According to DFT (PBEsol), Ru7ZnSi8 [I4/mmm, #139] (close pair) (remark: doubtful) has a pair interaction energy (negative = attractive) of -0.256 eV.